NaPSe3 (C2/m) was studied in GGA-PBEsol, where its volume per atom equals 24.9 Å³/atom.
Within SG4, ZrRuIrAl(110) (F-43m) (8.8 Å film) is found to have a calculated E_gap of 0.00 eV.
Within HSE12, Nb2W2Mo3C7 (P3m1) is found to have a density of electronic states g(E) within roughly 0.4 eV on either side of the Fermi level of 0.245 states/eV per atom.
BaRh2GaAs(100) (I4mm) (6.3 Å film) was studied in r2SCAN+SOC (remark: doubtful: it includes the strain energy of another functional's geometry), where its specific surface energy equals 1.18 J m-2.